Computed values

compound	symmetry	case	method	remark	depth of the donor charge transition level from the CBM [eV]	depth of the deepest CTL from the closest band edge [eV]
Hg2CdTe3	Cc	interstitial Cd	a hydrogen-like model (on r2SCAN+rVV10's band mass)	a hydrogen-like estimate	0.00	0.01
Ba5Ge2N6	C2/c, No. 15	Tc_Ge	r2SCAN, against HSE06's band edges	-	0.11	0.95